crystal; symmetry; method; remark; result; expt.
strontium calcium magnesium oxide (Sr2CaMgO4); #119; r2SCAN+D3(BJ); -; highest zone-centre vibration of the computed cell 436.0 cm⁻¹; -
lutetium scandium boride (LuScB4); #47; HISS; doubtful; highest zone-centre vibration of the computed cell 837.2 cm⁻¹; -
PbHgS2; C2/m; r2SCAN+rVV10; -; highest zone-centre vibration of the computed cell 244.5 cm⁻¹; -
beryllium zinc telluride (BeZn2Te3); #9; DFT (r2SCAN); -; highest zone-centre vibration of the computed cell 440.6 cm⁻¹; -
Cd4Hg2TeSSe4; #8; DFT (r2SCAN); -; "highest zone-centre vibration of the computed cell 259.2 cm⁻¹; energy of mixing from HgCd2SSe2 and HgCd2TeSe2 in the P3m1 structure 0.959 meV/atom"; -
Cd2ZnSeS2; Cmc21; Stillinger-Weber (force field); -; highest zone-centre vibration of the computed cell 428.6 cm⁻¹; -
Rh; Fm-3m; DFT (r2SCAN); -; "highest zone-centre vibration of the computed cell 231.1 cm⁻¹; Poisson's ratio (Hill average) 0.260; longitudinal speed of sound in a polycrystal 6.348 km/s; transverse speed of sound in a polycrystal 3.618 km/s; elastic Debye temperature 499.5 K"; Poisson's ratio 0.27, longitudinal speed of sound 6190 m/s, or 6.19 km/s (fcc, 293 K), transverse speed of sound 3470 m/s, Debye temperature 480 K (0 K)
beta-antimony dioxide; #15; DFT-PBEsol; -; highest zone-centre vibration of the computed cell 756.7 cm⁻¹; -
Ca3SiO; Pm-3m; BEEF-vdW; -; highest zone-centre vibration of the computed cell 380.3 cm⁻¹; -
TiHfSi2S8; #119; PET-OMat-S (machine-learned potential); -; highest zone-centre vibration of the computed cell 576.7 cm⁻¹; -
RuFe2LaSr2O9; #164; MACE-MPA-0 (machine-learned potential); -; highest zone-centre vibration of the computed cell 670.9 cm⁻¹; -
Ti2FeAl3; R-3m; EAM (force field); doubtful: it relaxed to a cell whose proportions differ from the given one's by over 8%; highest zone-centre vibration of the computed cell 446.4 cm⁻¹; -